First-principles data

We ran PBEsol on rhombohedral C7PbSi6 (R3m) and found that its bulk modulus is 197 GPa.